At the ωB97X-D3(BJ) level, gaseous GaMeCl2⁻ (doublet, anion of: dichloro(methyl)gallium) shows a zero-point energy of 1.018 eV, a harmonic frequency of the softest vibrational mode of 101 1/cm and a highest normal-mode frequency (harmonic) of 3134 1/cm.
According to rev-vdW-DF2, an ordered monolayer of the phosphonic acid C11H25O3P (R-PO(OH)2 → RPO3H* + ½ H2, R = undecyl) on bare Mo(110) (4.77 molecules per nm², 1 per cell) has a number of gauche defects in the chains of 0 per cell, a mean count of surface attachment bonds of 3 per molecule and a mean O_ads–Mo_surf bond length of 2.26 Å.